Calculations on an N vacancy near the interface of pseudomorphic Al0.25Ga0.75N on GaN(0001) (4.2 Å into the GaN from interface 1, the Ga face, (0001), of GaN against Al0.25Ga0.75N, at a site bonded to 4 Ga) with hybrid DFT (HSE06) (remark: one site in one model; this method missed its lab check) yield an isotropic Ga-69 hyperfine coupling constant of the atom with the largest spin density, charge state +2 of 73.0 MHz.
Calculations on O vacancy with added H near the amorphous Al₂O₃/amorphous InGaZnO₄ interface (0.2 Å from interface 1 on the amorphous InGaZnO₄ side) with hybrid DFT (HSE06) (remark: one site in one model; the passivant doesn't stay bonded at the defect; its depth differs with its charge; this method missed its lab check) yield an isotropic Ga-69 hyperfine coupling constant of the atom with the largest spin density, charge state +2 of 3449.0 MHz.
Calculations on N vacancy close to the Al₀.₂₅Ga₀.₇₅N(0001)/Al₂O₃ interface (6.1-Å depth in Al₀.₂₅Ga₀.₇₅N relative to interface 2, (0001̄) (N-polar) Al₀.₂₅Ga₀.₇₅N face adjoining Al₂O₃, bonded to 1 Al plus 3 Ga atoms) with hybrid DFT (HSE06) (remark: one site in one model; this method missed its lab check) yield an isotropic Ga-69 hyperfine coupling constant of the atom with the largest spin density, charge state +2 of 66.5 MHz.
Calculations on O vacancy decorated with 2 H atoms near the amorphous SiO₂/amorphous InGaZnO₄ interface (6.4 Å from interface 1 on the amorphous InGaZnO₄ side) with hybrid DFT (HSE06) (remark: one site in one model; the passivant doesn't stay bonded at the defect; its depth differs with its charge; this method missed its lab check) yield an isotropic Ga-69 hyperfine coupling constant of the atom with the largest spin density, charge state +3 of 1863.9 MHz.
Calculations on an O vacancy near the interface of SiO2 on the polar faces of GaN (0.7 Å into the amorphous SiO2 from interface 1, the Ga face, (0001), of GaN against SiO2, at a site bonded to 2 Ga + 1 Si) with hybrid DFT (HSE06) (remark: one site in one model; this method missed its lab check) yield an isotropic Ga-69 hyperfine coupling constant of the atom with the largest spin density, charge state -1 of 3067.7 MHz.